Simulation summary

Formula	Space group	System	Theory	Remark	Result
amorphous In-Ga oxide (In:Ga = 1:2)	-	O atom (of a hydroxyl; neighbours Ga at 1.81 Å (which has 4 O), Ga at 2.06 Å (4 O); H at 0.981 Å; 0.98 Å from the defect) at interstitial H (charge -1; as a hydroxyl; nearest metals Ga at 2.4 Å, Ga at 2.5 Å, Ga at 2.7 Å, Ga at 2.8 Å and In at 3.2 Å)	r2SCAN	not checked against measurements; a learned potential made the glass; it may ionize in a larger cell; metals trap two of the electrons, and in HSE06 such forms are almost never as stable as charge +1; without the cell's charged background, about 0.2 eV higher per unit of positive charge; with the core hole its sign may differ	initial-state contribution to the O 1s binding energy shift from the average over O atoms in the defect-free film 0.18 eV; O 1s BE shift (initial state only, same atom, defective minus pristine) -0.30 eV
4H-SiC	P63mc	defect pair of S incorporated on the C sublattice and B incorporated on the Si sublattice, 4H polytype, charge 0, spin 1/2, on the hexagonal site of C and the hexagonal site of Si, about Cs symmetry, nucleus: Si with 3 C at 1.83 to 1.84 Å and 1 S at 2.23 Å, with the most spin	DD-PBE0 on HSE06 geometries	the cell is far too small for this state; sensitive to the k-mesh; the isotropic part lacks core polarization	A_iso(²⁹Si) -23.1 MHz; anisotropic part b of the silicon-29 hyperfine interaction (where A∥ = a + 2b) -14.0 MHz
rock salt Al0.67Sc0.33N with P on 4.17% of the anion sites	-	stress-free, one quasi-random Al32Sc16P2N46 cell	r2SCAN+rVV10	-	V per cation 19.40 Å³
α-cristobalite SiO2(101) with a single-silanol density of 4.9 nm⁻²	-	band of the bend of OH bonded to Si (mixed with the Si-O stretch of OH bonded to Si; motion of the slab's own bonds; the 3rd highest in wavenumber of 3 such; one mode per cell) at the reacting site before the step B-O-H* + HfCl4 → B-O-HfCl3* + HCl (earlier: BCl3 binds at O-H and loses Cl as HCl, then H2O replaces the grafted group's Cl with OH, releasing HCl (twice)), 1.6 nm² per periodic cell	rev-vdW-DF2	such values missed their lab check in r2SCAN+rVV10	harm. freq. 866 1/cm
RhSi	Pnma	In impurity, element-rich limits at μi = μi(pure element) or where a vacancy formation energy reaches zero, other compounds neglected	RPBE on r2SCAN geometries	the same calculation in r2SCAN missed its lab check	equilibrium activation energy for diffusion by the Si vacancy mechanism, relative to its most stable site (Rh-rich limit) 2.08 eV; equilibrium activation energy Q for diffusion via Si vacancies in the Si-rich limit, measured from its lowest-energy site 4.20 eV
free-standing (100) slab of polar orthorhombic (Pca21) ZrO2 with 6 cation layers	-	polarization along c, 1×2 in-plane cell, no adsorbates, 1 Ce-for-Zr substitutions per 51 Å² cell, dopants one cation layer below the surface	r2SCAN on r2SCAN+rVV10 geometries	not checked against measurements	doping energy per Ce atom, fluorite CeO2 source and m-ZrO2 sink 0.525 eV per Ce; change in vacuum-level offset upon doping (face nearer the dopants minus far face) -0.06 eV
wurtzite GaN	P63mc	Mn incorporated on the Ga sublattice, charge +1, spin 3/2, about Cs symmetry, nucleus: Ga with 4 N at 1.93 to 2.01 Å, 3.21 Å from the atom with the most spin	HSE06	the isotropic part lacks core polarization	isotropic hyperfine parameter a(⁶⁹Ga) 18.3 MHz; Ga-69 dipolar hyperfine constant A_dip (A∥ = A_iso + 2A_dip) 1.08 MHz
polar orthorhombic ZrO2 (space group Pca2_1) with 6.25% of the cations replaced by Sr and 12.5% by Ta	-	no applied stress, one SQS realization with cell contents Zr26Ta4Sr2O64	r2SCAN	-	⟨ε^S⟩, static relative permittivity 30.3; static relative permittivity εr along the long axis a at constant strain 22.8; constant-strain static dielectric constant, b-axis component 34.4; εc at fixed strain (static, polar axis) 33.6
Co	P63/mmc	[1-210]-oriented step edge, as found on vicinal surfaces inclined toward (10-10), on the (10-11) face, (30-32) vicinal slab, no reconstruction, step height 1 layer, terrace width 12.5 Å, short first interlayer spacing on the terrace, second-lowest-energy step-edge termination (PBEsol), minimum coordination number 6 at Co	LDA on rescaled PBEsol geometries	such dipoles came out smaller than the few measured ones	step-edge dipole p_step per unit cell along the step (positive if the work function drops) 0.216 D
clean Al(111)	-	O atom (bonded to 3 Al of the surface) of reacted CO2 (split into O (on Al) and CO (on Al)), adsorbate coverage of 0.91 per nm²	r2SCAN ΔSCF on r2SCAN+rVV10 geometries	not checked against measurements; other products may be lower	O 1s binding energy shift relative to O bonded to C in gas-phase CO2 (work function of the adsorbate-free surface added) -6.48 eV; O 1s BE shift, initial-state part (adsorbate-free surface WF added, reference: O bonded to C in gas-phase CO2) -1.87 eV; O 1s BE shift due to final-state effects, referenced to O bound to C in CO2 vapor (WF of the adsorbate-free surface added to the BE) -4.61 eV
Ge(110):Cl	-	reaction PH3(g) + Cl* → PH2* + HCl(g) (exchange with a surface group; the two bonds swap partners) at a surface Ge atom, in-plane supercell area 1.36 nm²	RPBE//r2SCAN+rVV10	not checked against measurements; includes the strain of a crowded layer	adsorption energy before reaction (negative if bound) 0.03 eV; net reaction energy including product desorption, from separated reactants to separated products 0.18 eV; E(adsorbed products) − E(separated reactants), before desorption 0.22 eV; E_des (product) -0.04 eV
MnCl2 surface with (10-14) orientation	-	reaction Mn* + 2 Cl* + THF(g) → Mn vacancy + MnCl2(THF)(g) at a top Mn atom (originally bonded to 5 Cl), 1.58 nm² slab cell	HSE06-D3(BJ)//r2SCAN+rVV10	not checked against measurements	overall reaction energy per removed atom 2.01 eV
the reaction MoH2Cp2* → MoHCp2* + H* on Mo/N-terminated β-Mo2N(001)	-	-	rev-vdW-DF2	this method missed its lab check; an adsorbate's ring lies on the surface, and has nearly left its metal; it probably has a faster way to split	intrinsic activation energy of the surface step, from the adsorbed reactant 0.46 eV
perovskite BaTiO3:Nd,Al (6 Nd_Ba + 6 Al_Ti per 8 f.u.)	-	one quasi-random cell, stress-free, space group Ama2, pseudocubic axes a ≤ b ≤ c, single domain at 0 K and fixed strain	PBEsol	the same calculation in r2SCAN+rVV10 missed its lab check; its symmetry isn't settled; one mode may be slightly unstable	isotropic average of the static dielectric tensor 36.8; total (electronic + ionic) dielectric constant along a 37.4; lower bound on the static permittivity along b 33; lower bound on the static permittivity along c 33.0
reaction Ni(CH2CHCH2)2* → Ni(CH2CHCH2)* + CH2CHCH2* on Ni-terminated δ-Ni2Si(100) (axes b < a < c) precovered with 7.6 H per nm²	-	slab cell with a surface area of 1.05 nm²	harmonic transition-state theory on rev-vdW-DF2	this method missed its lab check on clean surfaces' barriers; may be too fast, as any rise to the separated fragments isn't counted	log10(kf/s⁻¹) at 200 °C 12.3; log10(kf/s⁻¹) at 300 °C 12.4; log10(kf/s⁻¹) at 400 °C 12.4; log10 γ (reaction probability per gas-phase collision with the surface, no blocking by the layer, 300 °C) 0.0
the reaction Rh(CH2CHCH2)(CO)2* → Rh(CH2CHCH)(CO)2* + H* on Al/Rh-terminated RhAl(110) precovered with 4.0 C2H5 per nm²	-	1.01 nm² cell	RPBE//rev-vdW-DF2	the layer rearranges into a higher form than its reference, and a lower one may exist; the barrier may be too high, as the path starts above the reactants' lowest state; the reactant is unbound in this method, so this means little	intrinsic activation energy of the surface step, from the adsorbed reactant 1.83 eV
uncovered (-111) face of ZrO2 in the monoclinic phase	-	one impact of a neutral 25 eV Ar atom, incidence along the surface normal, impact parameter 0.79 Å with respect to O at 1.2 Å depth and 1.61 Å with respect to Zr at 1.2 Å depth, surface temperature 0 K, depth counted downward from the top host atom	r2SCAN molecular dynamics	one trajectory, not a mean	kinetic energy of the substrate at t = 267.1 fs 9.11 eV
CHOH* → COH* + H* on Si-terminated ZrSi2(021) (c < a < b)	-	-	harmonic transition-state theory on r2SCAN+rVV10//rev-vdW-DF2	the same calculation in rev-vdW-DF2 missed its lab check on barriers	log10(kf/s⁻¹) at 200 °C 3.0; log10(kf/s⁻¹) at 300 °C 4.8; log10(kf/s⁻¹) at 400 °C 6.1; log10 of the reverse rate coefficient in s⁻¹ per surface site at 300 °C, for unit coverages of the reacting species 3.5
monoclinic HfO2	P21/c	defect pair of Ta incorporated on the Hf sublattice and In incorporated on the Hf sublattice, charge -1, spin 1/2, about C1 symmetry, nucleus: Ta with 7 O at 2.01 to 2.23 Å, part of the defect and with the most spin	HSE06	transition-metal guests' couplings missed their lab check; much of the isotropic part may be the PAW potential's error; the PAW potential made test molecules' isotropic parts too large; the orbital term is left out, and may be large; the isotropic part lacks core polarization; in a test radical the isotropic part was over 25% off the all-electron value	isotropic hyperfine interaction parameter for tantalum-181 -457 MHz
gas-phase dissociation BH(tBu)2⁻ → B(tBu)2 + H⁻	-	-	ωB97M-V//ωB97X-D3(BJ)	not checked against measurements; more diffuse functions might bind the anion more; the ion is at best metastable	dissociation energy at 0 K 3.35 eV
the aqueous oxidation of the Ge-Ge bond of GeH3-GeH3 (a cluster model of germanium) by H2O2	-	3 further explicit waters, etchant at 1 mol/L, one-step oxidation	LC-ωPBE-D3(BJ)/SMD//B3LYP-D4	this method missed its lab check; ωB97M-V's barriers for Ge and SiGe are far above those from measured etch rates	per-bond log10 TST rate (rate in s⁻¹) for 1 M etchant at T = 25 °C -21.5
clean Cu(111)	-	O atom (bonded to C and Si; one of 2 alike) of intact adsorbed SiPh(OMe)3, adsorbate coverage of 0.67 per nm²	PBEsol ΔSCF on r2SCAN+rVV10 geometries	its lab check passed, but had no case like this; the hole is probably overscreened in this small cell; a charge-transfer final state, so the main line may lie higher	O 1s core-level binding energy relative to EF (calibrated against one experimental peak) 533.12 eV
Zn at the Σ3 (112)[1-10] symmetric tilt grain boundary (coherent twin) in bcc W	-	1.36 solute atoms per nm²	RPBE	the same calculation in r2SCAN missed its lab check	segregation energy at the most stable site, relative to the most stable site in bulk W (negative = bound) -0.27 eV
a-InZnO (In:Zn = 1:2)	-	13 O atoms (those within 4 Å of the defect) at an O vacancy (charge +2; the missing O was bonded to 2 In and 2 Zn; nearest metals Zn at 2.2 Å, Zn at 2.7 Å, In at 2.8 Å, In at 3.0 Å and Zn at 3.1 Å)	r2SCAN	not checked against measurements; a learned potential made the glass; without the cell's charged background, about 0.2 eV higher per unit of positive charge	mean initial-state chemical shift in O 1s binding energy with respect to the same sites in the defect-free host 0.15 eV